Compound, Case, Method, Remark, IR band intensity per simulation cell (electric field along the surface normal) [km/mol]
(2×1) Si(001) with H termination everywhere else, "band of the symmetric Si-H stretch of SiH3 bonded to Ge (one mode per cell) at the reacting site after the step SiH3Cl(g) → SiH3* + Cl* (at the two atoms of one dimer (bare Ge and bare Ge)), 2.4 nm² supercell", rev-vdW-DF2, not checked against measurements; the product may have lower forms, 15
α-cristobalite SiO2(101) with a single-silanol density of 4.9 nm⁻², "band of the bend of OH bonded to Si (mixed with the Si-O stretch of OH bonded to Si; the higher in wavenumber of 2 such; one mode per cell) at the reacting site after the step O-H* + SiH2I2 → O-SiH2I* + HI, 1.6 nm² supercell", r2SCAN+rVV10, not checked against measurements; the product may have lower forms, 170